Calculated properties

## intermetallic In5Al (No. 65), neutral In-site vacancy (V_In) (site 3 of 3), 36-atom cell, In-rich
DFT-r2SCAN results
remark: doubtful: the cells may differ in a second way, such as a distortion that only some of them made, so their differences needn't come from the stated change
defect formation energy: -0.33 eV

## Pb2SSe (P4/nmm), neutral Se-on-Pb antisite (next to 5 S and 1 Se), 32-atom cell, from the pure elements
vdW-DF-cx results
remark: doubtful: it includes the strain energy of another functional's geometry
defect formation energy: 2.81 eV

## Ru2BiO6 (P-31m), neutral Bi interstitial, 27-atom cell, from the pure elements
optPBE-vdW results
remark: doubtful: it includes the strain energy of another functional's geometry
defect formation energy: 2.06 eV

## ordered Hf0.25Zr0.75O2 (No. 21), neutral Zr-site vacancy (V_Zr) (site 1 of 2), 36-atom cell, from the pure elements
DFT-r2SCAN results
defect formation energy: 18.51 eV

## NiGeP3 (Cc), neutral Ni vacancy, 30-atom cell, from the pure elements
r2SCAN+rVV10 results
defect formation energy: 2.10 eV

## HfTiGe2O8 (No. 3), neutral Ge-site vacancy (V_Ge) (site 2 of 2), 24-atom cell, from the pure elements
DFT-HSE06 results
remark: doubtful: it includes the strain energy of another functional's geometry
defect formation energy: 11.39 eV

## hafnium niobium platinum sulfide HfNbPtS6 (No. 156), neutral Li interstitial defect (Li_i), 36-atom cell, from the pure elements
r2SCAN+D3(BJ) results
defect formation energy: -2.09 eV

## barium silver nitride Ba6AgN (No. 148), neutral Ba-site vacancy (V_Ba), 32-atom cell, from the pure elements
DFT-HSE06 results
remark: doubtful: it includes the strain energy of another functional's geometry
defect formation energy: 0.22 eV

## Nb5GaSn2 (C2/c), neutral Sn-on-Ga antisite, 32-atom cell, from the pure elements
PET-OMat-S (machine-learned potential) results
defect formation energy: 0.90 eV

## GdAu2Si2 (P4/nmm), neutral Si-on-Au antisite (4-fold site), 30-atom cell, from the pure elements
DFT-PBEsol results
defect formation energy: 1.07 eV

## lead tin selenide Pb3SnSe4 (No. 31), neutral Se-site vacancy (V_Se) (site 3 of 3), 32-atom cell, from the pure elements
DFT-r2SCAN results
defect formation energy: 2.38 eV

## intermetallic VFeRh14 (No. 123), neutral Rh-site vacancy (v_Rh) (site 1 of 5), 32-atom cell, from the pure elements
PET-OMat-S (machine-learned potential) results
defect formation energy: 1.65 eV

## titanium bismuth iron oxide TiBi2FeO6 (No. 146), neutral O-site vacancy (V_O) (4-fold site), 30-atom cell, from the pure elements
DFT-HSE06 results
defect formation energy: 3.81 eV

## ordered WSe0.5Te1.5 (No. 164), neutral native Te interstitial (Te_i), 48-atom cell, from the pure elements
DFT-HSE06 results
remark: doubtful: it includes the strain energy of another functional's geometry
defect formation energy: 2.45 eV

## titanium platinum nickel germanide Ti5Pt4NiGe5 (No. 8), neutral Ti-site vacancy (V_Ti) (site 3 of 5), 45-atom cell, from the pure elements
PET-OMat-S (machine-learned potential) results
defect formation energy: 3.76 eV

## CdHgGeSe4 (I-4), neutral Hg vacancy, 35-atom cell, from the pure elements
PET-OMat-S (machine-learned potential) results
defect formation energy: 1.98 eV